DFT results

Q: What does r²SCAN give for Mg2BaP2 (space group P-3m1, no. 164)?
A: The theoretical band gap E_g is 1.49 eV.

Q: What does r²SCAN+rVV10 give for Te2SO3 (space group P21, no. 4)?
A: The theoretical band gap E_g is 1.03 eV.

Task: estimate the r²SCAN+rVV10 result for SiTeS (space group I212121).
Answer: theoretical band gap E_g 1.37 eV

Task: estimate the r²SCAN result for Sn4Sc3B (space group P-1, no. 2).
Answer: theoretical band gap E_g 0.00 eV

Task: estimate the r²SCAN+rVV10 result for Mg2TiCN4 (space group C2/m, no. 12).
Answer: theoretical band gap E_g 1.06 eV

Q: What does r²SCAN give for SnSc2O5 (space group P-1, no. 2) (spin polarisation off)?
A: The theoretical band gap E_g is 4.25 eV.

Q: What does r²SCAN+rVV10 give for Ti3Cu3Sb4 (space group P-3m1)?
A: The theoretical band gap E_g is 0.00 eV.

Task: estimate the r²SCAN+U result for NbTi2O5 (space group Pmn21, no. 31).
Answer: theoretical band gap E_g 0.97 eV